PBEsol gives güggenite (Cu2MgO3) ([100] axis strained uniaxially by -0.5%) (remark: doubtful: the average over energy may be far from the value at the Fermi level itself, and can even change the other way) a density of electronic states g(E) within roughly 0.4 eV on either side of the Fermi level of 0.356 states/eV per atom.
rMS-RPBEl gives Au3HfNaTe4 (No. 215) a hole conductivity effective mass (directional harmonic mean) of 0.313 m_e.
r2SCAN+rVV10 predicts that COS (No. 160) (under an applied pressure of 1.5 GPa) has an electron effective mass m* of 1.43 m_e.
BEEF-vdW gives M'-LuO4Ta (No. 13) (-2% equibiaxial strain in (100)) an electron effective mass m* of 2.02 m_e.
PBEsol predicts that C4HfSi2Zr (No. 156) has a mean atomic volume of 13.1 Å3/atom.
r2SCAN predicts that As2CdCoMgO8 (No. 1) (+0.8% equibiaxial strain in (001)) (remark: doubtful: the result may have an error that comes from the set-up or the analysis) has an electron effective mass m* of 0.45 m_e.
HSE12s predicts that Al2C2Nb3W (No. 156) has a lowest zone-center optical phonon frequency (negative if imaginary) of 80.18 cm^-1.
r2SCAN predicts that BeZn3S4 (P-43m) has a mean atomic volume of 18.2 Å3/atom.
r2SCAN predicts that Cd3Te4Zn (No. 221) has a mean atomic volume of 27.1 Å3/atom.
CHGNet 0.3.0 (machine-learned potential) gives C2CoPu (No. 38) (+2.25% equibiaxial strain in (001), other strain components zero) (remark: without LO-TO splitting) a highest-frequency Γ mode without LO–TO splitting of 1060 cm^-1.
PBEsol+U predicts that O6Os2Sr (No. 193) has a mean atomic volume of 13.9 Å3/atom.
GFN1-xTB (tight binding) predicts that Se10Ti4Zr (No. 164) has a density of electronic states g(E) within roughly 0.4 eV on either side of the Fermi level of 1.690 states/eV per atom.
optB88-vdW gives BiTi (No. 194) (NiAs-type before relaxation) a density of electronic states g(E) within roughly 0.2 eV on either side of the Fermi level of 0.996 states/eV per atom and a ⟨v_F⟩ of 2.124 10⁵ m/s.
HSE06 predicts that AuC2Na (No. 123) (+2% equibiaxial strain in (001)) has an ε_⊥ (normal to the (001) plane) of -0.025 %.
r2SCAN predicts that MoSe2Te4Ti2 (No. 156) has a density of electronic states g(E) within roughly 0.2 eV on either side of the Fermi level of 0.238 states/eV per atom.
r2SCAN predicts that Ta3TiV2Pt2 (I4mm) has a mean atomic volume of 15.9 Å3/atom.